FeO₆PuTl in C2/c, No. 15 by r2SCAN+U -> V/N 13.3 A^3/atom
Cs₂Co(SO₄)₂·6H₂O Tutton's salt by r2SCAN+U -> ΔE to next VB (same spin) 0.00 eV, energy offset to the valence-band maximum of the other spin channel 0.35 eV